DFT results

optB88-vdW//rev-vdW-DF2 gives the reaction C2H4* → CH2CH* + H* on Mo(110) precovered with 8.0 O per nm² (1.12 nm² cell) (remark: the same calculation in rev-vdW-DF2 missed its lab check on clean surfaces' barriers; the layer rearranges into a higher form than its reference, and a lower one may exist; any barrier to entering the layer is left out) an apparent activation barrier, referenced to the gas-phase reactant of -0.34 eV. RPBE//rev-vdW-DF2 predicts that the reaction Ru(chd)(CO)3* → Ru(CO)3* + chd* on Ru(0001) precovered with 5.0 O per nm² (1.59 nm² cell, chd: 1,3-cyclohexadiene) (remark: the path may rise further; any barrier to entering the layer is left out; only an estimate, as no saddle converged) has an apparent activation barrier, referenced to the gas-phase reactant of 2.03 eV. RPBE//rev-vdW-DF2 gives the reaction Cu(acac)2* → Cu(CH3C(O)CHC(CH2)O)(acac)* + H* on Al-terminated θ-CuAl2(001) precovered with 1.1 acac per nm² (1.83 nm² cell, acac: acetylacetonate) an apparent activation barrier, referenced to the gas-phase reactant of -0.81 eV. r2SCAN+rVV10//rev-vdW-DF2 predicts that HCOOH* → HCOO* + H* on Rh(111) precovered with 6.0 Cl/nm² (slab cell with a surface area of 1.01 nm²) (remark: the same calculation in rev-vdW-DF2 missed its lab check on clean surfaces' barriers; any barrier to entering the layer is left out; the slab's lower magnetic state isn't used) has an apparent activation barrier, referenced to the gas-phase reactant of -0.33 eV. r2SCAN+rVV10//rev-vdW-DF2 gives the reaction IrF6* → IrF5* + F* on Ir(111) precovered with 7.8 Si per nm² (1.03 nm² cell) (remark: the same calculation in rev-vdW-DF2 missed its lab check on clean surfaces' barriers; the surface itself rearranges; further bonds break past the saddle) an apparent activation barrier, referenced to the gas-phase reactant of -5.12 eV. RPBE//rev-vdW-DF2 predicts that the reaction Si2Cl6* → 2 SiCl3* on Si-terminated C49-TiSi2(021) (axes a < c < b) (remark: only an estimate, as no saddle converged; further bonds break past the saddle) has an apparent activation barrier, referenced to the gas-phase reactant of 1.75 eV.